Compound & Space group & System & Method & Remark & Result \\
\hline
non-crystalline InGaZnO₄ formed by cooling at 3 kelvin per picosecond & - & O atom (neighbours Zn at 1.94 Å (which has 4 O), Zn at 1.96 Å (5 O), In at 2.30 Å (5 O); 2.32 Å from the defect) at interstitial H (charge 0; as H on metal; nearest metals Zn at 1.8 Å, Zn at 1.9 Å, Ga at 2.5 Å, Zn at 2.8 Å and Ga at 3.2 Å) & LAK on r2SCAN geometries & a learned potential made the glass; the structure isn't a minimum in HSE06; this form is never the stable one in HSE06 & one-third of the trace of the ¹⁷O hyperfine tensor -51.0 MHz; principal ¹⁷O hyperfine coupling constant of smallest magnitude -20.0 MHz; principal value of A(¹⁷O) with the second-largest magnitude -21.0 MHz; principal value of A(¹⁷O) with the largest magnitude -113 MHz \\
symmetrical Σ = 13 (320)[001] tilt boundary in f.c.c. iridium & - & - & r2SCAN & - & nearest-neighbour Ir–Ir spacing (minimum) 2.40 angstrom \\
bare TiN(100) & - & reaction [C2H6N]* + Mo(C6H6)2 → [C2H6N]Mo(C6H6)* + C6H6 at a full inhibitor layer of bis(dimethylamino)dimethylsilane (bound by SiMe2(NMe2)2 → SiC4H12N* + C2H6N*; 1.1 per nm²), 1.78 nm² cell & r2SCAN+rVV10 & not checked against measurements; from a constrained structure, not a true saddle; its electronic state is in doubt; the true top may be higher & activation barrier relative to the adsorbed state 2.09 eV \\
cubic Cu & Fm3̄m & pair of substitutional tungsten (replacing copper) and interstitial boron atoms, 108-site supercell, pair separation 4.12 Å, 1 common host neighbor, B coordinated by 6 Cu & r2SCAN & - & V_rel(pair) − ΣV_rel(isolated defects) 0.1 Å³; maximum host-atom displacement 0.22 angstrom; W Bader charge 0.55 e; nearest W–Cu separation 2.54 angstrom; distance of the tungsten atom from its nominal lattice position 0.03 angstrom; B Bader charge -0.25 e \\
amorphous multicomponent oxide with In, Ga and Zn cations in a mole ratio of 2:1:1 & - & O atom (bonded to 3 In and 1 Ga; 2.92 Å from the defect) at an O vacancy (charge +2; the missing O was bonded to 2 In and 1 Ga; nearest metals In at 2.2 Å, Ga at 2.9 Å, Zn at 3.2 Å, In at 3.4 Å and Ga at 3.8 Å) & r2SCAN & not checked against measurements; a learned potential made the glass; without the cell's charged background, about 0.2 eV higher per unit of positive charge; with the core hole its sign may differ & initial-state O 1s core-level shift (CLS) from the mean O binding energy in the defect-free film 0.43 eV; change in the atom's initial-state O 1s binding energy on introducing the defect 0.04 eV \\
C₂H₆/TiSi₂(021) adsorption system (C49 phase, Si outermost layer, axes ordered a < c < b) & - & - & rev-vdW-DF2 & this method missed its lab check on binding energies & ΔG_ads (harmonic approximation, 200 °C, 10 Pa) 0.73 eV; ΔG_ads (harmonic approximation, 300 °C, 10 Pa) 0.91 eV; ΔG_ads (harmonic approximation, 400 °C, 10 Pa) 1.09 eV \\
wurtzite ZnO doped with 8.33% Ca on the cation sites & - & (0001) film, -1% biaxial strain, one Zn₄₄Ca₄O₄₈ SQS & r2SCAN & not checked against measurements & √(C33^D/ρ) 6.42 km s⁻¹ \\
H-transfer step from adsorbed BH₂Cl to the Ni(111) surface, BH₂Cl* → BHCl* + H* & - & - & harmonic transition-state theory on rev-vdW-DF2 & this method missed its lab check on barriers & log₁₀ of the forward rate constant kf (s⁻¹) at 200 °C 12.6; log₁₀ of the forward rate constant kf (s⁻¹) at 300 °C 12.8; log₁₀ of the forward rate constant kf (s⁻¹) at 400 °C 13.0; 300 °C reverse rate constant per site at unit coverages, log10(k/s⁻¹) 9.4; log10 of the reaction probability per incident gas molecule at 300 °C 0.0 \\
monoclinic ZrO₂ & - & niobium dopant on a zirconium site (Nb_{Zr}), charge +1, atom: O with 1 Nb at 1.92 Å and 2 Zr at 2.16 to 2.24 Å, 1.9 Å from the defect & r2SCAN & - & O Bader charge q (ground state) -1.22 e; O Bader charge variation ΔQ with respect to the perfect lattice 0.08 e \\
H-transfer step from adsorbed CH₃CCCCH₃ to the Mo(110) surface, CH₃CCCCH₃* → CH₃CCCCH₂* + H* & - & - & optB88-vdW//rev-vdW-DF2 & the same calculation in rev-vdW-DF2 missed its lab check & energy barrier for the surface reaction from the adsorbed initial state 0.67 eV \\
γ-InSe & R3m & I on Se's site, on the 3a site with 3 In neighbours at a mean 2.65 Å & DD-RSH-CAM + a hydrogenic model with r2SCAN's band mass & this method missed its lab check & charge-state transition level (+1/0) referenced to the VBM 1.43 eV; charge-state transition level (+1/0) under the CBM 0.02 eV \\
polar orthorhombic (Pca21) Hf0.5Zr0.5O2 with Y on 6.25% of the cation sites and compensating vacancies on 1.56% of the O sites & - & (111) film at -1% biaxial strain, one quasi-random Hf15Zr15Y2O63 cell & HSE06 on r2SCAN+rVV10 geometries & not checked against measurements & theoretical bandgap energy (counting any defect levels) 4.88 eV \\
4H-SiC(0001), with one H on each top Si atom & - & (dimethylamino)trimethylsilane adsorbed, 0.98 nm² cell & r2SCAN+rVV10 & not checked against measurements; on the hexagonally stacked one of this polytype's two terraces & E_ads of the molecule (negative = bound) -0.41 eV \\
Co (0001), bare & - & reaction MoO2Cl2 → MoO2Cl* + Cl*, 10 Pa gas pressure, 0.84 nm² cell & transition-state theory on r2SCAN+rVV10 & this method missed its lab check on sticking probabilities; an upper limit; no saddle was found & log10 of the fraction of impinging molecules that react at 250 °C 0.0 \\
amorphous multicomponent oxide with In, Ga and Zn cations in a mole ratio of 10:1:1 & - & O atom (of a hydroxyl; neighbours In at 2.07 Å (which has 6 O), In at 2.26 Å (6 O); H at 0.984 Å; 0.98 Å from the defect) at interstitial H (charge +1; as a hydroxyl; nearest metals Ga at 2.4 Å, In at 2.6 Å, In at 2.9 Å, In at 3.1 Å and In at 3.3 Å), broadening width 1 eV, energies corrected to reproduce the experimental peak in ZnO & LAK with a full core hole on r2SCAN geometries & not checked against measurements; a learned potential made the glass; includes a lasting rearrangement of the glass & O K-edge absorption cross section at the 1st of 2 peaks 1.10 Mb; O K-edge XAS intensity at the top of peak 2 of 2 (as a cross section) 0.93 Mb \\
orthorhombic Ge1 Ir1 & Pnma & r2SCAN-optimized geometry with lattice parameters b < a < c & HSE06 & - & average Fermi velocity 7.06 ×10⁵ m/s \\